Simulation summary

Compound	Symmetry	Case	Theory	Result
Cd₄BeS₅	I4̄, #82	(100) surface, Cd termination above S	r²SCAN	outer atoms move out from slab middle (Cd) -0.93 Å
CdAl₄As₄Se	R3m, #160	(112̄0) surface, CdAl₄As₄Se termination above CdAl₄As₄Se	r²SCAN	outer atoms move out from slab middle (Al) -0.52 Å; outer atoms move out from slab middle (As) 0.17 Å; outer atoms move out from slab middle (Cd) -0.21 Å; outer atoms move out from slab middle (Se) 0.45 Å
BaNb₂O₆	Pmma, #51	(001) surface, half a plane of O termination above O	r²SCAN	outer atoms move out from slab middle (O) 0.23 Å
C₁₂H₈Ca₂O₆	P2₁/c, #14	(001) surface, H₂O (out of C₂H₂O) termination above CaC₂H, C, 2 C (out of C₂H₂O) and CO₂	r2SCAN+rVV10	outer atoms move out from slab middle (O) -0.04 Å; outer atoms move out from slab middle (H) 0.00 Å